Simulation summary

Task: estimate the transition-state theory on rev-vdW-DF2//r2SCAN+rVV10 result for the reaction HfCl4 → HfCl3* + Cl* at a full inhibitor layer of (tert-butyl)(dimethylamino)dimethylsilane (bound by SiMe2(tBu)(NMe2) → SiC8H20N* + ½ H2; 2.0 per nm²) on bare (110) face of tungsten (at a gas pressure of 10 Pa, in a 1.48 nm² simulation cell) (remark: not checked against measurements; from a constrained structure, not a true saddle; the inhibitors move aside, over an unknown barrier; the top may be a constrained point on the way into the layer; with estimated vibrations).
Answer: log10 of the net rate per site in s⁻¹, ignoring competing reactions (150 °C) -17.1, log10 of the net rate per site in s⁻¹, ignoring competing reactions (250 °C) -13.9 and log10 of the net rate per site in s⁻¹, ignoring competing reactions (350 °C) -11.7

Task: estimate the transition-state theory on r2SCAN+rVV10 result for the reaction InMe3 → InMe2* + Me* (InMe3 = trimethylindium) at a full inhibitor layer of aniline (bound by aniline → C6H6N* + ½ H2; 4.5 per nm²) on bare TiN(100) (1.78 nm² cell, gas at 10 Pa) (remark: not checked against measurements; a higher saddle may lie on the way; no saddle was found; the product can fall back, so it assumes a further step that takes 1 s; the products lie above the transition state; with estimated vibrations).
Answer: log10 of the net rate per site in s⁻¹, ignoring competing reactions (150 °C) -32.7, log10 of the net rate per site in s⁻¹, ignoring competing reactions (250 °C) -29.2 and log10 of the net rate per site in s⁻¹, ignoring competing reactions (350 °C) -26.8

Task: estimate the transition-state theory on ωB97M-V//r2SCAN+rVV10 result for the reaction O-H* + InMe3 → O-InMe2* + CH4 (InMe3 = trimethylindium) at a full inhibitor layer of (dimethylamino)trimethylsilane (bound by SiMe3(NMe2) + H* → SiC3H9* + C2H7N; 2.5 per nm²) on amorphous HfO2 with 6.7 OH per nm² (1.19 nm² cell, gas at 10 Pa) (remark: not checked against measurements; one patch of a glass that a learned potential made; with estimated vibrations).
Answer: log10 of the net rate per site in s⁻¹, ignoring competing reactions (150 °C) -1.7, log10 of the net rate per site in s⁻¹, ignoring competing reactions (250 °C) -2.1 and log10 of the net rate per site in s⁻¹, ignoring competing reactions (350 °C) -2.3

Q: What does transition-state theory on rev-vdW-DF2//r2SCAN+rVV10 give for the reaction [C4H9S]* + HfCp2Me2 → Me* + [C4H9S]Hf(C5H5)2Me (HfCp2Me2 = bis(cyclopentadienyl)dimethylhafnium) at a full inhibitor layer of butanethiol (bound by BuSH → C4H9S* + ½ H2; 6.1 per nm²), less one molecule per cell, on bare Cu(111) (1.48 nm² cell, gas at 10 Pa) (remark: not checked against measurements; a structure isn't fully relaxed; from a constrained structure, not a true saddle; the final products' energy is unknown; with estimated vibrations)?
A: The log10 of the net rate per site in s⁻¹, ignoring competing reactions (150 °C) is -44.6, the log10 of the net rate per site in s⁻¹, ignoring competing reactions (250 °C) is -36.4 and the log10 of the net rate per site in s⁻¹, ignoring competing reactions (350 °C) is -30.9.

Q: What does transition-state theory on r2SCAN+rVV10 give for the reaction HfCl4 → HfCl3* + Cl* at a full inhibitor layer of (dimethylamino)dimethyl(3,3,3-trifluoropropyl)silane (bound by SiMe2(C2H4CF3)(NMe2) → SiC7H15NF3* + ½ H2; 1.9 per nm²), less one molecule per cell, on bare (0001) face of ruthenium (at a gas pressure of 10 Pa, in a 1.57 nm² simulation cell) (remark: not checked against measurements; an unconfirmed saddle; the inhibitors move aside, over an unknown barrier; the product can fall back, so it assumes a further step that takes 1 s; with estimated vibrations)?
A: The log10 of the net rate per site in s⁻¹, ignoring competing reactions (150 °C) is -0.4, the log10 of the net rate per site in s⁻¹, ignoring competing reactions (250 °C) is -0.2 and the log10 of the net rate per site in s⁻¹, ignoring competing reactions (350 °C) is -0.1.

Task: estimate the transition-state theory on optB88-vdW//r2SCAN+rVV10 result for the reaction [C4H9S]* + Hf(NMe2)4 → NMe2* + [C4H9S]Hf(NMe2)3 (Hf(NMe2)4 = tetrakis(dimethylamido)hafnium) at a full inhibitor layer of butanethiol (bound by BuSH → C4H9S* + ½ H2; 6.5 per nm²), less one molecule per cell, on clean (110) surface of NiAl (at a gas pressure of 10 Pa, in a 0.92 nm² simulation cell) (remark: not checked against measurements; a lower path may exist; a surface atom is drawn up, over an unknown barrier; an inhibitor lifts off the surface, over an unknown barrier; from a constrained structure, not a true saddle; the final products' energy is unknown; the reference layer relaxed to a lower form; with estimated vibrations).
Answer: log10 of the net rate per site in s⁻¹, ignoring competing reactions (150 °C) -26.8, log10 of the net rate per site in s⁻¹, ignoring competing reactions (250 °C) -23.0 and log10 of the net rate per site in s⁻¹, ignoring competing reactions (350 °C) -20.4

Q: What does transition-state theory on r2SCAN+rVV10 give for the reaction O-H* + Cu(dmap)2 → O-Cu(dmap)* + Hdmap (Cu(dmap)2 = bis(1-dimethylamino-2-propoxo)copper) on methylated amorphous SiO2 (a model of SiOCH), with 2.8 Si-CH3 and 1.4 OH per nm² (1.45 nm² cell, gas at 10 Pa) (remark: this method missed its lab check on sticking probabilities; one patch of a glass that a learned potential made; the slab may have a lower form)?
A: The log10 of the net rate per site in s⁻¹, ignoring competing reactions (150 °C) is 2.7, the log10 of the net rate per site in s⁻¹, ignoring competing reactions (250 °C) is 3.4, the log10 of the net rate per site in s⁻¹, ignoring competing reactions (350 °C) is 3.5 and the log10 of the net rate per site in s⁻¹, ignoring competing reactions (450 °C) is 3.2.

Q: What does transition-state theory on HSE06-D3(BJ)//r2SCAN+rVV10 give for the reaction Si-H* + Ge2H6 → Si-GeH2(GeH3)* + H2 on H-terminated Si(110) (one H per top-layer Si atom) (at a gas pressure of 10 Pa, in a 1.25 nm² simulation cell) (remark: r2SCAN+rVV10 missed its lab check on sticking probabilities; a lower path may exist; with estimated vibrations)?
A: The log10 of the net rate per site in s⁻¹, ignoring competing reactions (150 °C) is -24.8, the log10 of the net rate per site in s⁻¹, ignoring competing reactions (250 °C) is -19.8, the log10 of the net rate per site in s⁻¹, ignoring competing reactions (350 °C) is -16.4 and the log10 of the net rate per site in s⁻¹, ignoring competing reactions (450 °C) is -13.9.

Q: What does transition-state theory on rev-vdW-DF2//r2SCAN+rVV10 give for the reaction RuCp2 → Ru(C5H5)* + C5H5* (RuCp2 = bis(cyclopentadienyl)ruthenium) on clean (100) surface of TiC (at a gas pressure of 10 Pa, in a 1.21 nm² simulation cell) (remark: this method missed its lab check on sticking probabilities; a lower path may exist; a structure isn't fully relaxed; the path was followed in a higher electronic state; with estimated vibrations)?
A: The log10 of the net rate per site in s⁻¹, ignoring competing reactions (150 °C) is -17.7, the log10 of the net rate per site in s⁻¹, ignoring competing reactions (250 °C) is -14.3, the log10 of the net rate per site in s⁻¹, ignoring competing reactions (350 °C) is -12.0 and the log10 of the net rate per site in s⁻¹, ignoring competing reactions (450 °C) is -10.3.

Q: What does transition-state theory on optB88-vdW//r2SCAN+rVV10 give for the reaction C5H13O2Si* + H2O → C5H14O2Si + OH* at a full inhibitor layer of trimethoxy(propyl)silane (bound by Si(nPr)(OMe)3 → SiC5H13O2* + CH3O*; 1.3 per nm²) on bare C54-TiSi2(001) (1.57 nm² cell, gas at 10 Pa) (remark: r2SCAN+rVV10 missed its lab check on layers' densities and losses; the slab has a lower form)?
A: The log10 of the net rate per site in s⁻¹, ignoring competing reactions (150 °C) is 2.3, the log10 of the net rate per site in s⁻¹, ignoring competing reactions (250 °C) is 3.6, the log10 of the net rate per site in s⁻¹, ignoring competing reactions (350 °C) is 3.3 and the log10 of the net rate per site in s⁻¹, ignoring competing reactions (450 °C) is 3.1.

Task: estimate the transition-state theory on rev-vdW-DF2//r2SCAN+rVV10 result for the reaction C4H9S* + H2O → BuSH + OH* at a full inhibitor layer of butanethiol (bound by BuSH + OH* → C4H9S* + H2O; 5.7 per nm²) on Co native oxide surface model: wurtzite CoO(0001), 5.7 OH/nm², all bridging (at a gas pressure of 10 Pa, in a 1.40 nm² simulation cell) (remark: r2SCAN+rVV10 missed its lab check on layers' densities and losses; includes a rearrangement of the surface; may be too slow, as its settled product isn't used; this method nearly closes the oxide's gap).
Answer: log10 of the net rate per site in s⁻¹, ignoring competing reactions (150 °C) -7.8, log10 of the net rate per site in s⁻¹, ignoring competing reactions (250 °C) -5.0, log10 of the net rate per site in s⁻¹, ignoring competing reactions (350 °C) -3.2 and log10 of the net rate per site in s⁻¹, ignoring competing reactions (450 °C) -2.1

Q: What does transition-state theory on r2SCAN+rVV10 give for the reaction [C4H10O3P]* + Ru(tmm)(CO)3 → [C4H10O3P]Ru(tmm)(CO)2* + CO (Ru(tmm)(CO)3 = tricarbonyl(trimethylenemethane)ruthenium) at a full inhibitor layer of butylphosphonic acid (bound by BuPO3H2 → PC4H10O3* + ½ H2; 5.4 per nm²) on bare (0001) face of cobalt (at a gas pressure of 10 Pa, in a 1.47 nm² simulation cell) (remark: not checked against measurements; a structure isn't fully relaxed; from a constrained structure, not a true saddle; the final products' energy is unknown; with estimated vibrations)?
A: The log10 of the net rate per site in s⁻¹, ignoring competing reactions (150 °C) is -74.7, the log10 of the net rate per site in s⁻¹, ignoring competing reactions (250 °C) is -60.6 and the log10 of the net rate per site in s⁻¹, ignoring competing reactions (350 °C) is -51.1.

Q: What does transition-state theory on rev-vdW-DF2//r2SCAN+rVV10 give for the reaction AlCl3 → AlCl3* (between the inhibitors) at a full inhibitor layer of butanethiol (bound by BuSH → C4H9S* + ½ H2; 5.9 per nm²), less one molecule per cell, on bare (110) face of molybdenum (at a gas pressure of 10 Pa, in a 1.54 nm² simulation cell) (remark: not checked against measurements; from a constrained structure, not a true saddle; the top may be a constrained point on the way into the layer; with estimated vibrations)?
A: The log10 of the net rate per site in s⁻¹, ignoring competing reactions (150 °C) is -2.6, the log10 of the net rate per site in s⁻¹, ignoring competing reactions (250 °C) is -2.1 and the log10 of the net rate per site in s⁻¹, ignoring competing reactions (350 °C) is -1.7.

Task: estimate the transition-state theory on rev-vdW-DF2//r2SCAN+rVV10 result for the reaction Ru(tmm)(CO)3 → Ru(tmm)(CO)2* + CO (Ru(tmm)(CO)3 = tricarbonyl(trimethylenemethane)ruthenium) at a full inhibitor layer of (dimethylamino)trimethylsilane (bound by SiMe3(NMe2) → SiMe3(NMe2)*; 0.9 per nm²) on a-Al<sub>2</sub>O<sub>3</sub> with 7.2 F/nm² (at a gas pressure of 10 Pa, in a 1.11 nm² simulation cell) (remark: not checked against measurements; one patch of a glass that a learned potential made; the slab has a lower form; with estimated vibrations).
Answer: log10 of the net rate per site in s⁻¹, ignoring competing reactions (150 °C) -13.9, log10 of the net rate per site in s⁻¹, ignoring competing reactions (250 °C) -11.2 and log10 of the net rate per site in s⁻¹, ignoring competing reactions (350 °C) -9.3

Q: What does transition-state theory on optB88-vdW//r2SCAN+rVV10 give for the reaction Ru(EtCp)* + H2 → RuH(EtCp)* + H* (with that H on an atom that held the fragment) on amorphous Ta2O5 with 4.7 OH per nm², carrying the product of O-H* + Ru(EtCp)(NC4H4) → O-Ru(EtCp)* + pyrrole (1.27 nm² cell, gas at 10 Pa) (remark: not checked against measurements; one patch of a glass that a learned potential made; the product can fall back, so it assumes a further step that takes 1 s; the slab has a lower form; with estimated vibrations)?
A: The log10 of the net rate per site in s⁻¹, ignoring competing reactions (150 °C) is -17.3, the log10 of the net rate per site in s⁻¹, ignoring competing reactions (250 °C) is -16.2, the log10 of the net rate per site in s⁻¹, ignoring competing reactions (350 °C) is -15.5 and the log10 of the net rate per site in s⁻¹, ignoring competing reactions (450 °C) is -15.0.